DFT results

rev-vdW-DF2 gives tetrachloroplumbane (#15) (under 3 GPa pressure) a calculated band gap of 1.1 eV.
MACE-MPA-0 (machine-learned potential) predicts that NaLiCdO2 (#12) has a bulk modulus of 52 GPa.
r2SCAN gives CsMg2Cd2P3 (#166) an electron effective mass of 0.34 m_e.
r2SCAN predicts that CsInS2 (#15) has a volume of 35 Å³/atom.
r2SCAN predicts that Ga4Al3N5AsP (#8) has a formation energy of -0.6 eV/atom.
HSE06 predicts that RuCo3 (#166) has a density of states within about 0.2 eV of the Fermi level of 0.414 states/eV per atom, a spin polarisation near the Fermi level of -37.31 % and a largest spin moment on one atom of 2.075 μB.
r2SCAN gives Ni2Co3Pd (#187) (-1.5% (11-20) biaxial strain, out-of-plane dimension fixed) a lowest optical phonon at the zone centre (negative if imaginary) of 68.91 cm⁻¹.
MACE-MPA-0 (machine-learned potential) predicts that CTi2 (#164) has a volume of 13 Å³/atom.
vdW-DF-C09 gives ordered Ca3In0.5Ga0.5O (#225) (under 4 GPa pressure) a calculated band gap of 0.0 eV.
SOGGA predicts that ordered Zr0.5Ti0.5Zn2 (#47) has a calculated band gap of 0.0 eV.
PET-OMAD-S+D3(BJ) (machine-learned potential) predicts that Sr3SbBr3 (#221) has a shear modulus (Hill average) of 17.94 GPa, a Young's modulus (Hill average) of 45.22 GPa, an elastic constant C11 of 81.74 GPa, an elastic constant C12 of 6.22 GPa, an elastic constant C44 of 10.34 GPa and a Poisson's ratio (Hill average) of 0.260.
r2SCAN predicts that PtPdGeSi (Pmn21) has a formation energy of -0.5 eV/atom.